Calculated properties

the Boltzmann equation for a metal (r2SCAN, scaled by Ziman's formula, with PBEsol's spin-orbit correction) predicts that TaMo in Imma (spin-orbit: if heavy) has a phonon-limited resistivity at 77 K by Ziman's formula in r2SCAN, with any correction for spin-orbit coupling of 1.04 μΩ cm. the Boltzmann equation for a metal (r2SCAN, scaled by Ziman's formula, with PBEsol's spin-orbit correction) gives Zr4Mo3Re5 in P-6m2 (spin-orbit: if heavy) a phonon-limited resistivity at 77 K by Ziman's formula in r2SCAN, with any correction for spin-orbit coupling of 12.64 μΩ cm. the Boltzmann equation for a metal (r2SCAN, scaled by Ziman's formula, with PBEsol's spin-orbit correction) gives KBaCu2Sb2 in P-3m1 (spin-orbit: if heavy) a phonon-limited resistivity at 77 K by Ziman's formula in r2SCAN, with any correction for spin-orbit coupling of 3.90 μΩ cm. the Boltzmann equation for a metal (r2SCAN, scaled by Ziman's formula, with PBEsol's spin-orbit correction) predicts that Sc5SiTe5 in C2/m has a phonon-limited resistivity at 77 K by Ziman's formula in r2SCAN, with any correction for spin-orbit coupling of 5.70 μΩ cm. the Boltzmann equation for a metal (r2SCAN, scaled by Ziman's formula, with PBEsol's spin-orbit correction) predicts that RhIrP in F-43m (spin-orbit: if heavy) has a phonon-limited resistivity at 77 K by Ziman's formula in r2SCAN, with any correction for spin-orbit coupling of 0.60 μΩ cm. the Boltzmann equation for a metal (r2SCAN, scaled by Ziman's formula, with PBEsol's spin-orbit correction) predicts that Mo2OsAl4B2 in Cmmm (spin-orbit: if heavy) has a phonon-limited resistivity at 77 K by Ziman's formula in r2SCAN, with any correction for spin-orbit coupling of 3.41 μΩ cm. the Boltzmann equation for a metal (r2SCAN, scaled by Ziman's formula, with PBEsol's spin-orbit correction) gives BaTi2Ge2Te3 in Cmcm (spin-orbit: if heavy) a phonon-limited resistivity at 77 K by Ziman's formula in r2SCAN, with any correction for spin-orbit coupling of 4.04 μΩ cm. the Boltzmann equation for a metal (r2SCAN, scaled by Ziman's formula, with PBEsol's spin-orbit correction) predicts that ScPd2Au in P4/mmm (spin-orbit: if heavy) has a phonon-limited resistivity at 77 K by Ziman's formula in r2SCAN, with any correction for spin-orbit coupling of 2.76 μΩ cm. the Boltzmann equation for a metal (r2SCAN, scaled by Ziman's formula, with PBEsol's spin-orbit correction) gives TaMo3 in Imma (spin-orbit: if heavy) a phonon-limited resistivity at 77 K by Ziman's formula in r2SCAN, with any correction for spin-orbit coupling of 0.64 μΩ cm. the Boltzmann equation for a metal (r2SCAN, scaled by Ziman's formula, with PBEsol's spin-orbit correction) predicts that MgHfH4 in R-3m (spin-orbit: if heavy) has a phonon-limited resistivity at 77 K by Ziman's formula in r2SCAN, with any correction for spin-orbit coupling of 2.58 μΩ cm. the Boltzmann equation for a metal (r2SCAN, scaled by Ziman's formula, with PBEsol's spin-orbit correction) predicts that MoReAl2Si2 in P4mm (spin-orbit: if heavy) has a phonon-limited resistivity at 77 K by Ziman's formula in r2SCAN, with any correction for spin-orbit coupling of 11.88 μΩ cm. the Boltzmann equation for a metal (r2SCAN, scaled by Ziman's formula, with PBEsol's spin-orbit correction) predicts that Ti2TaVC4 in I-4m2 (spin-orbit: if heavy) has a phonon-limited resistivity at 77 K by Ziman's formula in r2SCAN, with any correction for spin-orbit coupling of 7.06 μΩ cm.